We ran DFT-PBEsol on a neutral Se vacancy (next to 1 Be) in BeCdHg6Se8 [P-42m] (32-atom cell, from the pure elements) and found that its formation enthalpy is 1.65 eV.

When a neutral molybdenum vacancy defect (14-fold site) in orthorhombic Mo2N (dimolybdenum nitride) [Pmmn, orthorhombic] (nitrogen-rich, 24 atoms/cell) is calculated with SevenNet-0 (machine-learned potential), the formation enthalpy is 1.58 eV.

When neutral antisite zinc on the lanthanum sublattice in tetragonal LaZn2Al2 [I4/mmm, tetragonal] (25-atom supercell, referenced to the pure elements) is calculated with DFT-r2SCAN (remark: doubtful: it includes the strain energy of another functional's geometry), the formation enthalpy is 3.99 eV.

We ran DFT-r2SCAN on neutral antisite ytterbium on the aluminum sublattice (14-fold site) in orthorhombic YbCu4Al8 [Immm, orthorhombic] (26-atom supercell, referenced to the pure elements) and found that its formation enthalpy is 0.95 eV.

When a neutral Ir vacancy in LaIrCu [C2/m] (36-atom cell, from the pure elements) is calculated with DFT-r2SCAN, the formation enthalpy is 2.15 eV.

We ran DFT-PBEsol on a neutral silver vacancy defect in tetragonal TiAg2Al9 [P4/mmm, tetragonal] (48-atom supercell, referenced to the pure elements) and found that its formation enthalpy is 0.35 eV.

We ran DFT (LDA) on a neutral zinc vacancy defect (site 1 of 2) in rhombohedral CdZn2S3 [R3m, rhombohedral] (24-atom supercell, referenced to the pure elements) (remark: doubtful: it includes the strain energy of another functional's geometry) and found that its formation enthalpy is 4.24 eV.

When neutral hydrogen in an interstitial position in orthorhombic ScAl2 [Cmmm, orthorhombic] (aluminum-rich, 72 atoms/cell) is calculated with PET-OMat-S (machine-learned potential), the formation enthalpy is 0.23 eV.

When a neutral titanium vacancy defect in tetragonal Ta2TiC2Si [I4mm, tetragonal] (30-atom supercell, referenced to the pure elements) is calculated with r²SCAN+SOC, the formation enthalpy is 6.46 eV.

When a neutral oxygen vacancy defect (next to 1 Co) in orthorhombic Sr4TiCoO8 [Cmmm, orthorhombic] (28-atom supercell, referenced to the pure elements) is calculated with r²SCAN+rVV10 (remark: doubtful: it includes the strain energy of another functional's geometry), the formation enthalpy is 3.50 eV.

When a neutral Hg-on-Si antisite in Hg2SiTe4 [I-42m] (35-atom cell, from the pure elements) is calculated with DFT (LDA) (remark: doubtful: it includes the strain energy of another functional's geometry), the formation enthalpy is 0.99 eV.

We ran DFT (LDA) on a neutral silver vacancy defect in tetragonal La5Ag2Zn [I4/mcm, tetragonal] (32-atom supercell, referenced to the pure elements) (remark: doubtful: it includes the strain energy of another functional's geometry) and found that its formation enthalpy is 1.20 eV.